Calculated properties

cubic NbN (Fm-3m), under negative hydrostatic pressure by RPBE (remark: in r2SCAN the structure is unstable, or nearly so, even before it's strained) → hydrostatic tensile stress at a mean linear strain of 0.8% 6.64 GPa, hydrostatic tensile stress at a mean linear strain of 2% 15.2 GPa, hydrostatic tensile stress at a mean linear strain of 4% 26.5 GPa, hydrostatic tensile stress at a mean linear strain of 6% 34.6 GPa, hydrostatic tensile stress at a mean linear strain of 8% 40.2 GPa, hydrostatic tensile stress at a mean linear strain of 10% 43.9 GPa
decomposition of adsorbed Mo(C₆H₆)₂ to adsorbed Mo(C₆H₆) and adsorbed C₆H₆ on Mo(321) with 10.8 preadsorbed H atoms per nm², simulation cell of 1.67 nm² in the surface plane by RPBE//rev-vdW-DF2 (remark: an adsorbate's ring lies on the surface, and has nearly left its metal; no saddle, and the path may rise further) → energy of the highest point on the proposed path relative to the adsorbed reactant 0.31 eV
aqueous reaction of HF with SiF₃–NHSiH₃ (a molecular model of silicon nitride) to cleave the Si–N linkage, without additional explicit water molecules, etchant 1 mol L⁻¹, associative route by DLPNO-CCSD(T)/CBS//B3LYP-D4 plus ωB97M-V/SMD solvation (remark: this method missed its lab check; no saddle was found, so a constrained structure stands in for it) → ΔG of TS2 vs. separated reactants (Si–N cleavage, 25 °C) -15.2 kJ/mol
heavily arsenic-doped ZnO (P63mc, 6.25% of the zinc replaced, 2.6×10²¹ dopant atoms/cm³), periodic neutral dopants, r2SCAN lattice of the undoped material, dopant site symmetry m, SOC not included by HSE06 on r2SCAN geometries (remark: this method missed its lab check) → calculated Eg(doped) − Eg(undoped), taken between host-like band edges 0.274 eV
adsorbate-free AlN(10-10), ordered monolayer of the alcohol C10H5F17O (R-OH → RO* + H*, R = 1H,1H,2H,2H-perfluorodecyl, H* on a surface anion), coverage 3.24 molecules nm⁻², 1 per surface cell by r2SCAN+rVV10 on rev-vdW-DF2 geometries (remark: this kind of calculation missed its lab check; such changes were mostly too negative) → work function change upon coating (vacuum level shift, no band bending) 1.77 eV
hexagonal Ta₅N₆ (P6₃/mcm), Ir replacing Ta, most favorable crystallographically distinct site by RPBE on r2SCAN geometries (remark: not checked against measurements) → solution energy of Ir relative to bulk Ir and bulk Ta 4.32 eV
*CH₃CH₂I → *C₂H₅ + *I on CH₂CHCH₂*-precovered Ru(0001), 2.9 CH₂CHCH₂* nm⁻², simulation cell of 1.02 nm² in the surface plane by rev-vdW-DF2 (remark: the program warned about an electronic state) → carbon-iodine distance in the activated complex (bond being broken) 2.76 Å, magnitude of the TS imaginary frequency with the slab atoms held fixed 109 cm⁻¹, transition-state net Bader charge of the adsorbate -0.18 e, zero-point energy correction to the forward activation energy -0.06 eV
amorphous Ga-Zn-O with Ga:Zn = 1:1, O atom (bonded to 2 Ga and 2 Zn; 2.85 Å from the defect) at an O vacancy holding one H (charge +1; as H on metal; the missing O was bonded to 1 Ga and 2 Zn; nearest metals Ga at 1.7 Å, Zn at 2.0 Å, Zn at 2.2 Å, Zn at 2.9 Å and Zn at 3.8 Å) by r2SCAN meta-GGA (remark: not checked against measurements; a learned potential made the glass; without the cell's charged background, about 0.2 eV higher per unit of positive charge; with the core hole its sign may differ) → initial-state O 1s core-level shift (CLS) from the mean O binding energy in the defect-free film 0.86 eV, ΔEB(O 1s, initial state) with respect to the same site in the defect-free cell 0.34 eV